ordinary In-O bond in the near-interface region of a-SiO<sub>2</sub> on a-InGaZnO<sub>4</sub>, model 2, 0.4 Å into the amorphous SiO2 from interface 1, total charge 0, reaction: In-O + H2O → In-OH + H-O; r²SCAN (remark: one path at one site in one model; the bonds that change differ from those named; an end point may not be fully relaxed; the path dips below its end; the start differs between HSE06 and r2SCAN; not checked against measurements); reaction energy (negative = exothermic) 1.34 eV
oxygen vacancy (V_O) close to the interface between amorphous Al<sub>2</sub>O<sub>3</sub> and amorphous In<sub>3</sub>GaZn<sub>2</sub>O<sub>8</sub>, 2.6 Å into the amorphous In3GaZn2O8 from interface 1, total charge +2, reaction: among the atoms of H in the O vacancy + H on a nearby anion, a step that breaks In-H, Zn-H and O-H and forms In-H and O-H; r²SCAN (remark: one path at one site in one model; not checked against measurements); reaction energy (negative = exothermic) 0.01 eV
a regular As-As bond near the interface of Al2O3 on As-terminated GaAs(001), 1.0 Å into the GaAs from interface 1, the upper As-terminated (001) face of GaAs against Al2O3, total charge 0, reaction: As-As + H2O → As-OH + H-As; r2SCAN+rVV10 (remark: one path at one site in one model; an end point may not be fully relaxed; not checked against measurements); reaction energy (negative = exothermic) 1.26 eV
•Si≡O_3 centre near the Si(001)/SiO<sub>2</sub> interface (model 3), 3.6 Å into the amorphous SiO2 from interface 2, total charge 0, reaction: Si-H + HF → Si-F + H2; RPBE (remark: one path at one site in one model; not checked against measurements); reaction energy (negative = exothermic) -0.86 eV
Si dangling bond with two C back-bonds and one N back-bond near the nitridated SiO<sub>2</sub>/4H-SiC(11-20) interface, 0.6 Å into the 4H-SiC from interface 1, total charge 0, reaction: Si• + H2O → Si-OH + H; HSE (remark: one path at one site in one model; an end point may not be fully relaxed; not checked against measurements); reaction energy (negative = exothermic) 0.07 eV
oxygen vacancy (V_O) close to the interface between amorphous HfO<sub>2</sub> and amorphous InGaZn<sub>4</sub>O<sub>7</sub>, 0.2 Å into the amorphous HfO2 from interface 1, total charge 0, reaction: the O vacancy + H2 → 2 H on its cations; r²SCAN (remark: one path at one site in one model; not checked against measurements); reaction energy (negative = exothermic) -1.54 eV
near-interface N-Ga3 dangling bond for Al<sub>2</sub>O<sub>3</sub> on GaN(0001), 1.0 Å into the GaN from interface 2, the N face, (000-1), of GaN against Al2O3, total charge +1, reaction: among the atoms of N-H + H on an anion, a step that breaks N-H, O-H, Al-O, Al-O and Al-O and forms N-H, O-Al and O-H; HSE (remark: one path at one site in one model; the reactants have a lower arrangement; not checked against measurements); reaction energy (negative = exothermic) -0.64 eV
Ge dangling bond back-bonded to three Ge atoms near the GeO<sub>2</sub>/Ge(001) interface, 0.9 Å into the Ge from interface 1, total charge +1, reaction: Ge-H + H in a bond of the channel → bare Ge + H2; r²SCAN (remark: one path at one site in one model; an end point may not be fully relaxed; the path dips below its end; the reactants have a lower arrangement; a lower spin state wasn't relaxed; not checked against measurements); reaction energy (negative = exothermic) 0.10 eV